LuThAl6 (P-6m2) was studied in r²SCAN, where its D_calc equals 5.901 g/cm³, its average nearest-neighbor distance equals 2.825 Å, its cell parameter a equals 6.363 Å, its c lattice constant equals 4.565 Å, its average distance from Th to its 12 nearest neighbors equals 3.152 Å and its average distance from Lu to its 12 nearest neighbors equals 3.135 Å.

Within GGA-PBE, monoclinic HfZrO4 (Pc) is found to have a D_calc of 8.079 g/cm³, an average nearest-neighbor distance of 2.072 Å, a cell parameter a of 5.105 Å, a length of lattice vector b of 5.075 Å, a c lattice constant of 5.295 Å and an interaxial angle β in the conventional cell of 90.20 degrees.